formula	space group	system	theory	remark	result
ordered In0.25Ga0.5Al0.25Sb0.25P0.75	Pm, #6	-	DFT-PBEsol	-	hole mass (harmonic mean over directions) 0.156 m_e; shear modulus (Hill average) 37.57 GPa; Young's modulus (Hill average) 95.69 GPa; highest zone-centre vibration of the computed cell 412.6 cm⁻¹; energy of mixing from Ga3AlSbP3 and In3AlSbP3 in the Pm structure -7.933 meV/atom; Poisson's ratio (Hill average) 0.273
Ti2PtNiGe2	P-4m2, #115	-	DFT-PBEsol	without LO-TO splitting	highest zone-center phonon 295 cm⁻¹
ordered Si0.5Ge0.5O2	Cc, #9	-	PET-OMat-S (machine-learned potential)	-	highest zone-centre vibration of the computed cell 1074 cm⁻¹; energy of mixing from GeO2 and SiO2 in the Ama2 structure 14.25 meV/atom
ordered In0.25Ga0.75Te0.5Se0.5	R3m, #160	(0001) plane strained biaxially by -1%	SCAN+rVV10	-	calculated smallest direct gap 0.447 eV
Hf2TiInC	P4/mmm	-	SCAN	-	volume 16.9 Å³ per atom
ordered SnSe0.75Te0.25	R-3m, #166	(0001) plane strained biaxially by +1.5%	optB88-vdW	without LO-TO splitting	highest zone-center phonon 144 cm⁻¹
Sc3CuGa5	P-62m, #189	-	DFT-PBEsol	-	density of states within about 0.2 eV of the Fermi level 0.442 states/eV per atom; shear modulus (Hill average) 54.32 GPa; Young's modulus (Hill average) 137.3 GPa; elastic constant C11 146.5 GPa; elastic constant C12 76.93 GPa; elastic constant C13 64.58 GPa
CaIrRh	Imma, #74	constrained to the SrIrRh lattice	MS-B86bl	-	density of states within about 0.2 eV of the Fermi level 1.034 states/eV per atom
ordered Na0.5K0.5H	R3m, #160	-	DFT (r2SCAN)	-	lowest optical phonon at the zone centre (negative if imaginary) 68.33 cm⁻¹; mean electronic relative permittivity 2.761; long-wavelength refractive index (mean over directions) 1.662; birefringence (extraordinary less ordinary index) -0.011
ordered Si0.5Ge0.125Sn0.375	Cmm2, #35	-	DFT (LDA)	-	volume 24.4 Å³ per atom
HfRuCuSi2	I-4m2, #119	-	SCAN	-	density of states within about 0.2 eV of the Fermi level 0.627 states/eV per atom
AlGa2NAs2	Imm2, #44	+2.25% [100] uniaxial strain	DFT-PBEsol	-	energy relative to the unstrained cell 4.029 meV/atom; uniaxial stress, positive in tension 3.206 GPa
ordered Hf0.5Zr0.5SnO4	Immm, #71	-	DFT (r2SCAN)	-	mean electronic relative permittivity 4.248; long-wavelength refractive index (mean over directions) 2.061
B5P2AsBi2	C2, #5	at a pressure of 10 GPa	LC-ωPBE	-	calculated band gap 5.71 eV
Sr3STe2	P-3m1, #164	-	PET-OMAD-S (machine-learned potential)	-	elastic constant C44 33.61 GPa; Poisson's ratio (Hill average) 0.242; longitudinal speed of sound in a polycrystal 3.932 km/s; transverse speed of sound in a polycrystal 2.294 km/s; elastic Debye temperature 237.2 K
ordered InSe0.75S0.25	Cm, #8	-	DD-r2SCANH	-	calculated smallest direct gap 1.626 eV